| crystal | symmetry | case | experiment | functional | remark | surface energy [J/m2] |
|---|---|---|---|---|---|---|
| monoclinic lanthanum yttrium oxide | C2/m, #12 | (010) facet, slab thickness = 5.7 Å | - | SevenNet-0 (machine-learned potential) | - | 1.14 |
| cubic Li₂IrGa | F4̄3m, #216 | (110) facet, slab thickness = 8.4 Å | - | GGA-PBE | doubtful: it includes the strain energy of another functional's geometry | 1.06 |
| trigonal titanium dioxide | P3₂21, #154 | (101̄1) facet, slab thickness = 3.9 Å | TiO2 (rutile, P42/mnm): mean surface energy 2.2 J/m² (surface enthalpy) | GGA-PBEsol | - | 0.54 |
| Te | P3121 | (0001) surface, 6.0 Å film | - | r²SCAN+D3(BJ) | doubtful: it includes the strain energy of another functional's geometry | 0.39 |
| beta-tin nitride | - | (101̄0) facet, slab thickness = 7.6 Å | - | r²SCAN | - | 1.48 |
| tetragonal V₂CrFe | P4/mmm, #123 | (110) facet, slab thickness = 6.0 Å | - | GGA-PBEsol | doubtful | 3.28 |
| tetragonal InGaSe₂ | P4/mmm, #123 | (110) facet, slab thickness = 5.7 Å | - | GGA-PBEsol | - | 0.21 |
| arsenopyrite (iron arsenic sulfide) | - | (010) facet, slab thickness = 8.4 Å | - | PET-OMat-S (machine-learned potential) | - | 1.03 |
| orthorhombic MgZn₃O₄ | Amm2, #38 | (010) facet, slab thickness = 7.8 Å | - | PBE+D3(BJ) | doubtful: it includes the strain energy of another functional's geometry | 3.15 |
| tetragonal Y₂Pd₂Pb | P4/mbm, #127 | (100) facet, slab thickness = 11.6 Å | - | vdW-DF-cx | - | 1.50 |
| phase III potassium nitrate | - | (112̄0) facet, slab thickness = 8.3 Å | - | SevenNet-0 (machine-learned potential) | - | 0.21 |
| orthorhombic iron diselenide | - | (100) facet, slab thickness = 16.5 Å | - | MACE-MPA-0 (machine-learned potential) | - | 1.16 |
| rhombohedral CaHfO₂F₂ | R3m, #160 | (112̄0) facet, slab thickness = 3.7 Å | - | GGA-PBEsol | - | 0.72 |
| NaCl-type hafnium carbide | - | (110) facet, slab thickness = 6.6 Å | HfC (phase not stated): mean surface energy 1.825 J/m² (1773 K, multiphase equilibrium) | r²SCAN | - | 3.68 |
| HfMnGe | P-62m | (10-10) surface, 11.3 Å film | - | r²SCAN | doubtful: it includes the strain energy of another functional's geometry | 2.40 |
| tetragonal TiAu₄ | I4/m, #87 | (110) facet, slab thickness = 13.7 Å | - | LDA | doubtful: it includes the strain energy of another functional's geometry | 1.70 |